(0001) slab in vacuum with 7 cation layers cleaved from bulk wurtzite ZnO (space group P6_3mc), 2×2 cell (36 Å²), OH⁻ on the +P face and H⁺ on the −P face, 2 each, 1 Ca-for-Zn substitution(s) in the outermost cation layer at the −P surface / r2SCAN+rVV10 (remark: not checked against measurements; sensitive to the arrangement of H; the k-mesh can miss a band edge) / IE (positive polar face): 4.26 eV / ionisation energy at the polarisation's negative face: 4.64 eV / EA of the positively polarized surface: 2.99 eV / electron affinity (EA) on the face with negative polarisation charge: 3.37 eV / calculated bandgap energy (counting any surface states): 1.26 eV
(112̄0) 4H-SiC with a nitrided SiO₂ dielectric, Si atom (bonded to 1 H at 1.78 Å and 4 C at 1.90 to 1.95 Å; bonded to the added H; 6.8 Å into the 4H-SiC from the interface) at interstitial H (charge -1; 6.8 Å into the 4H-SiC from the interface) in a stack / r2SCAN ΔSCF on HSE06 geometries (remark: atoms' shifts narrowly missed their lab check; one small model of the interface; the frozen core made Si's shifts 12% too large in test molecules) / XPS binding-energy shift of Si 2p from the same atom's defect-free value: -0.56 eV
beta-gallium sesquioxide (C2/m), complex of substitutional zinc on the gallium site and substitutional hafnium on the gallium site, charge +1, spin 1/2, on the Ga site with 4 O at a mean 1.84 Å and the Ga site with 6 O at a mean 2.00 Å, about C1 symmetry, nucleus: Ga with 6 O at 1.92 to 2.06 Å, 2.02 Å from the atom with the most spin / DD-PBE0 on HSE06 geometries (remark: the sign means little, as η is near 1) / C_Q(⁶⁹Ga): 10.1 MHz
ordered Hf₀.₅Zr₀.₅O₂ (Pc), complex of substitutional gallium on the hafnium site and substitutional carbon on the oxygen site, polar o-phase, (001) planes stacked Hf/Zr/Hf/Zr, q = +1, O site with 2 × d(Hf–O) of 2.12–2.24 Å and 2 × d(Zr–O) of 2.15–2.26 Å / DFT-r2SCAN (remark: such values missed their lab check, which had only other elements) / initial-state Zr 3d core-level binding energy shift relative to the pristine crystal for an atom 2.8 Å from the defect center: -0.34 eV / initial-state Hf 4f core-level binding energy shift relative to the pristine crystal for an atom 3.1 Å from the defect center: 0.07 eV / initial-state Zr 3d core-level binding energy shift relative to the pristine crystal for an atom 3.2 Å from the defect center: 0.04 eV / initial-state Zr 3d core-level binding energy shift relative to the pristine crystal for an atom 3.5 Å from the defect center: 0.13 eV / initial-state Zr 3d core-level binding energy shift relative to the pristine crystal for an atom 3.6 Å from the defect center: 0.49 eV / initial-state Zr 3d core-level binding energy shift relative to the pristine crystal for an atom 5.5 Å from the defect center: 0.37 eV
gaseous c-C4H8, name: cyclobutane / binary-encounter-Bethe (BEB) theory on G0W0 levels//ωB97X-D3(BJ) (remark: not checked against measurements) / k_ion (Maxwellian electrons, k_BT = 2 eV): 1.8e-16 m³/s / k_ion (Maxwellian electrons, k_BT = 3 eV): 1.8e-15 m³/s / k_ion (Maxwellian electrons, k_BT = 5 eV): 1.3e-14 m³/s / k_ion (Maxwellian electrons, k_BT = 10 eV): 7.5e-14 m³/s
fluorinated monoclinic HfO2(001), with 7.6 bridging F per nm², F atom (bonded to Si, and to Hf of the surface; one of 2 alike) of intact adsorbed SiF4, coverage 0.95 per nm² / PBEsol ΔSCF on r2SCAN+rVV10 geometries (remark: not checked against measurements; one of several forms of this termination; the surface is metastable, as it has a lower form; at best metastable, as a reacted form is lower) / F 1s core-level shift (CLS) from the line of F bound to Si in gas-phase SiF₄: -3.13 eV
Si₂H₆ adsorbed on the bare (100) facet of Cu, coverage 0.99 per nm², reacted: split into 2 × SiH3 (on Cu), 1 Si-Si bond opened / RPBE (remark: the same calculation in r2SCAN+rVV10 missed its lab check; other products may be lower) / reactive adsorption energy relative to the gas-phase molecule (negative = exothermic): -0.69 eV
amorphous Ga-Zn oxide (Ga:Zn = 1:5), O atom (bonded to 1 Ga and 3 Zn; 3.84 Å from the defect) at interstitial H (charge +1; as a hydroxyl; nearest metals Zn at 2.4 Å, Ga at 2.5 Å, Zn at 2.6 Å, Zn at 2.6 Å and Zn at 2.8 Å) / LAK on r2SCAN geometries (remark: such values missed their lab check; a learned potential made the glass; includes a lasting rearrangement of the glass) / C_Q (e²qQ/h) of ¹⁷O: 3.71 MHz
reaction Al(C2H5)2(acac)* → Al(C2H5)(acac)* + C2H5* on Al/Ru-terminated RuAl(110), acac: acetylacetonate / RPBE//rev-vdW-DF2 (remark: this method puts whole depositions too far uphill) / ΔE of reaction with adsorbates at infinite separation: -0.22 eV
diamond-cubic germanium, boron-vacancy complex, net spin moment: 1 μB for charge -2, 0 μB for charge -3 / DFT-HSE06 (remark: the pair isn't bound at some charges; less sure for a partly filled level; depends on the cell's size) / ΔQ in the one-dimensional configuration coordinate diagram (-2/-3): 1.70 amu^½ Å / max. atomic displacement, -2/-3: 0.07 angstrom
zinc-blende ZnSe, substitutional tellurium on the selenium site / DFT-HSE06 / only thermodynamically stable charge state: 0.00 e
dissociative electron attachment to gas-phase Mn(NH₂)(CO)₃ forming NH₂⁻ and Mn(CO)₃ / B2GP-PLYP-D3(BJ)//ωB97X-D3(BJ) (remark: not checked against measurements; the double hybrid and the other functionals disagree; spin-contaminated) / thermochemical threshold at 0 K: 3.63 eV
α-cristobalite SiO2(101) with 4.9 single silanols per nm², reaction O-Ni(acac)* + H2O → O-Ni(OH)* + Hacac (co-reactant's ligand exchange; following O-H* + Ni(acac)2 → O-Ni(acac)* + Hacac; the grafted Ni is bonded to one O and one OH of the surface), 1.63 nm² cell / transition-state theory on ωB97M-V//r2SCAN+rVV10 (remark: r2SCAN+rVV10 missed its lab check on barriers; the products lie above the transition state; the saddle may be that of another motion) / base-10 logarithm of the rate constant (s⁻¹) at 300 °C, with the adsorbed state as the initial state: -2.2 / base-10 logarithm of the rate constant (s⁻¹) at 400 °C, with the adsorbed state as the initial state: 0.0
NbF₅ adsorbate on Si-terminated NbSi₂(101̄2) bearing 9.8 H atoms nm⁻², surface cell area 1.53 nm² / rev-vdW-DF2 (remark: it may split as it lands) / longest Nb–F bond in the adsorbed species: 1.90 angstrom
4H-carborundum, complex of a fluorine interstitial and substitutional magnesium on the silicon site, 4H polytype, charge -1, C1 but nearly Cs symmetry, local vibrational mode: the 4th highest of 6 found about its light atoms, mostly of atoms other than the defect's F and Mg / DFT-r2SCAN (remark: the structure changed as it relaxed; further local modes may be missing; may lie within the host's longitudinal optical band) / fraction of the mode's kinetic energy on a C atom 2.08 Å from the defect's Mg atom: 0.32 / kinetic energy fraction of the mode localized on the larger contributor of the 2 C neighbors at 2.03 Å from the defect Mg: 0.18 / mode KE fraction on one C at 2.03 Å from defect Mg (lower of 2 values): 0.11
TiN(111) with a complete O monolayer in place of the next N and H on 33% of the O sites, reaction O-H* + AlMe3 → O-AlMe2* + CH4 (first ligand exchange), 0.93 nm² surface cell / transition-state theory on r2SCAN+rVV10 (remark: this method missed its lab check on barriers) / base-10 logarithm of the rate constant (s⁻¹) at 100 °C, with the adsorbed state as the initial state: 11.6 / base-10 logarithm of the rate constant (s⁻¹) at 200 °C, with the adsorbed state as the initial state: 12.0
gaseous MnI(CO)4, name: tetracarbonyliodomanganese / binary-encounter-Bethe (BEB) theory on G0W0 levels//ωB97X-D3(BJ) (remark: not checked against measurements) / total electron-impact ionization cross section at 70 eV: 20.1 Å² / total electron-impact ionization cross section at 100 eV: 20.2 Å² / total electron-impact ionization cross section at 200 eV: 17.0 Å² / total electron-impact ionization cross section at 500 eV: 10.6 Å² / total electron-impact ionization cross section at 1000 eV: 6.56 Å²
splitting of surface-bound SiCl₃I into surface-bound SiCl₂I and one chlorine adatom on the nickel/silicon-terminated (010) face of NiSi (b the shortest axis, c the longest) / harmonic transition-state theory on RPBE//rev-vdW-DF2 (remark: only an estimate, as no saddle converged; the reactant is unbound in this method, so this means little) / log10(k_1/s⁻¹), forward step, T = 200 °C: 9.3 / log10(k_1/s⁻¹), forward step, T = 300 °C: 9.8 / log10(k_1/s⁻¹), forward step, T = 400 °C: 10.2
diamond cubic elemental silicon (Fd3̄m), complex of a manganese interstitial and a substitutional boron dopant, net spin moment: 5 μB for charge +1, 4 μB for charge 0 / DD-r2SCAN + one-dimensional multiphonon theory with HSE06 coupling (remark: from an extrapolated curve; other routes probably dominate; such values missed their lab check badly, and real capture can be far faster) / electron trapping cross-section at 300 K, direct multiphonon mechanism, trap charge +1 before capture: 1.8e-19 cm²
ZnTe (F-43m), P on Te's site, in its lowest form at each charge / DFT-HSE06 (remark: not checked against measurements) / ΔV_rel (q = -1, E_F = E_V): -21.1 Å³ / relaxation volume at charge -1, Fermi level at the bottom of the conduction band: -38.6 Å³ / strain derivative of the defect formation energy, dE_f/dε, for biaxial tension in the (001) plane, q = -1, E_F at the VBM: 58 meV/% / ∂E_form/∂ε for [110] uniaxial loading with free lateral relaxation, tensile strain positive, charge -1, Fermi energy at the VBM: 28 meV/%
(101̄4) facet of NiCl₂, ligand transfer Cl* + HBr → Br* + HCl, which hands Br to a top Ni atom (originally bonded to 5 Cl), 1.44 nm² surface cell / rev-vdW-DF2//r2SCAN+rVV10 (remark: r2SCAN+rVV10 missed its lab check on barriers; includes a rearrangement after desorption; the saddle may be that of another motion) / effective barrier including desorption, defined as the largest rise from any state to a later state: 1.15 eV
I:CdSe in the wurtzite (P6₃mc) structure at [I] = 4.9×10²⁰ cm⁻³, i.e. 2.78% of the Se sites, neutral dopants in a periodic supercell, lattice constants fixed at the undoped r2SCAN+rVV10 values, without SOC / DFT-r2SCAN (remark: the same calculation in HSE06 missed its lab check) / conductivity effective mass along c (pristine host, rigid-band model, same electron density): 0.311 m0 / optical effective mass normal to c of the undoped host at the same electron density in the rigid-band approximation: 0.345 m0
O vacancy with added 2 H near the interface of Hf0.5Zr0.5O2/SiO2 on Si(001), 0.1 Å into amorphous Hf₀.₅Zr₀.₅O₂ from interface 2, the first SiO₂/Hf₀.₅Zr₀.₅O₂ interface / DFT-r2SCAN (remark: one site in one model; includes a wider rearrangement of the stack; not checked against measurements) / binding energy (positive if bound) relative to 2 separate atoms of interstitial H 4.8 Å into the amorphous Hf0.5Zr0.5O2 (Fermi level at the CBM of Si): 0.37 eV
monoclinic zirconium(IV) oxide, complex of substitutional silicon on the zirconium site and substitutional calcium on the zirconium site, q = -1, S = 1/2, approximately C1 symmetry / DD-PBE0 on HSE06 geometries (remark: this charge is never the stable one) / total calcium spin population: 0.01 electrons / total oxygen spin population: 1.02 electrons / total silicon spin population: 0.00 electrons / total zirconium spin population: -0.02 electrons
monolayer α-In₂Se₃-type In₂Se₂Te whose planes run Se, In, Te, In, Se from the bottom, homogeneous polarization reversal with the lattice held fixed, at the saddle point / r2SCAN+rVV10 (remark: not checked against measurements) / max. In-Te distance (In CN = 6): 3.23 angstrom
HfB2 (P6/mmm), dissolved Ni, rich limits set by the pure elements or spontaneous vacancies, ignoring other compounds / DFT-r2SCAN (remark: not checked against measurements; may not be converged with the cell's size; this route is in doubt) / equilibrium E_a for interstitial diffusion from the ground-state site, Hf-rich: 7.90 eV / equilibrium E_a for interstitial diffusion from the ground-state site, B-rich: 6.91 eV
polar orthorhombic (Pca21) Hf0.5Zr0.5O2 with Si on 6.25% of the cation sites and uncompensated vacancies on 1.56% of the O sites, stress-free, one quasi-random Hf15Zr15Si2O63 cell, uniform polarization reversal through the tetragonal structure / DFT-r2SCAN (remark: not checked against measurements; the tetragonal structure is distorted) / total energy change on polarization reversal with the dopant configuration frozen: 32.8 meV per formula unit / P_s = ΔP/2 along the c axis: 40.9 μC/cm2
Ta3N5 (Cmcm), Ba on Ta's site, on the 4c site with 6 N neighbours at a mean 2.08 Å / DFT-HSE06 / shortest Ba–N bond length, q = +1: 2.62 angstrom / off-center displacement of Ba (charge state +1): 0.80 angstrom / shortest Ba–N bond length, q = -3: 2.41 angstrom / off-center displacement of Ba (charge state -3): 2.03 angstrom
added Ir atom in a-Si:H (H content 10 at.%), q = 0, ensemble mean over amorphous models, lowest-energy site in each / DFT-r2SCAN (remark: not checked against measurements; a learned potential made the glass; an electronic state is unsure; the glass settled further in some cells) / solution energy referenced to bulk Ir: -1.18 eV / solution energy relative to a free Ir atom: -8.28 eV
thermal ALD of Ru on Ru(101̄1) from Ru(2,3-dimethylbutadiene)(CO)₃, followed by O₂, doses: 10 Pa for 2 s then 100 Pa for 10 s, with 5 s purges, dmbd: 2,3-dimethylbutadiene / a mean-field microkinetic model on optB88-vdW//rev-vdW-DF2 (worse than guessing on published processes) (remark: this model missed its lab check; the precursor already loosens a ligand as it lands; the model has no sink for the precursor's carbon, so any that stays limits growth; saturation is unsure, as dense layers rebuild the surface) / lower limit of the ALD temperature window (scanned from 50 to 400 °C): 275 °C
ZrO₂:Ti (Pca2₁, Ti on 12.5% of cation sites), (001)-oriented film at -2% epitaxial strain, biaxial, one Zr₂₈Ti₄O₆₄ special quasirandom structure, uniform switching in which polar layers become spacers and vice versa / DFT-PBEsol (remark: not checked against measurements) / polarization reversal barrier: 46.7 meV per formula unit / total energy change on polarization reversal with the dopant configuration frozen: 0.4 meV per formula unit / P_s = ΔP/2 along the c axis: 63.0 μC/cm2
zinc-blende gallium monophosphide, phosphorus-on-gallium antisite defect, charge +1, spin 1/2, about C3v symmetry, nucleus: Ga with 4 P at 2.34 to 2.36 Å, 2.34 Å from the atom with the most spin, mean of 3 alike / r2SCAN on HSE06 geometries (remark: the isotropic part lacks core polarization; in a test radical the isotropic part was over 25% off the all-electron value) / Fermi contact term for ⁶⁹Ga: -33.4 MHz / ⁶⁹Ga anisotropic hyperfine parameter b (A∥ = a + 2b): 1.44 MHz